Calculated properties

Task: estimate the G0W0@ωB97X-D3(BJ)//ωB97X-D3(BJ) result for gaseous Co(acac)(C2H4) (name: (acetylacetonato)(ethylene)cobalt) (remark: not checked against measurements).
Answer: binding energy of occupied level 1 (counted from the highest, with levels of like energy grouped) 7.5 eV, binding energy of occupied level 2 (counted from the highest, with levels of like energy grouped) 7.8 eV, binding energy of occupied level 3 (counted from the highest, with levels of like energy grouped) 7.9 eV, binding energy of occupied level 4 (counted from the highest, with levels of like energy grouped) 8.3 eV, binding energy of occupied level 5 (counted from the highest, with levels of like energy grouped) 8.4 eV and binding energy of occupied level 6 (counted from the highest, with levels of like energy grouped) 8.4 eV